Calculated properties

Li4Ca2MgSi2N6 in C2/m by evGW0 from r2SCAN => smallest direct gap from eigenvalue self-consistent GW0 5.71 eV
EuCO3 in R3m, no. 160 by r2SCAN+rVV10 => formation energy -2.4 eV atom⁻¹
NaMgMn(PO4)2 in Cm, no. 8 by r2SCAN+U => maximum local moment m_max 3.32 Bohr magnetons, magnetic polarization J 0.00 T, FM stabilisation energy against the most favourable competing order -3 meV per magnetic atom
KCu3PtO6 in R-3m, no. 166 by r²SCAN => crystal density 4.50 g/cm3, energy above the convex hull of competing phases 18 meV atom⁻¹, cohesive energy of the solid 4.06 eV atom⁻¹, density of states at the Fermi level 0.18 per eV per atom